First-principles data

(HF)3(NF3) (P21) / r2SCAN+rVV10 / density: 2.02 g/cm³ / energy relative to the most stable decomposition products: 11 meV atom⁻¹ / E_coh: 2.94 eV/atom
NiPd2Te6 (P-3m1) / r2SCAN+rVV10 / density: 8.02 g/cm³ / energy relative to the most stable decomposition products: 12 meV atom⁻¹ / E_coh: 3.50 eV/atom / electronic DOS g(EF): 0.48 per eV per atom